Simulation summary

Task: estimate the r2SCAN ΔSCF on r2SCAN+rVV10 geometries result for a surface Rh atom (bonded to 9 Rh, and to Mo of the adsorbate; 0.1 Å above the adsorbate-free surface's top heavy atom) beside intact adsorbed MoF6 on adsorbate-free Rh(111) (adsorbate coverage of 1.01 per nm²) (remark: its lab check passed, but had no case like this).
Answer: core-level Rh 3d5/2 binding energy (from the Fermi level, calibrated to one measured line) 307.42 eV, core-level Rh 3d5/2 binding-energy shift (relative to the substrate's own line) 0.20 eV, initial-state part of the Rh 3d5/2 shift (relative to the substrate's own line) -0.26 eV and final-state (screening) part of the Rh 3d5/2 shift (relative to the substrate's own line) 0.46 eV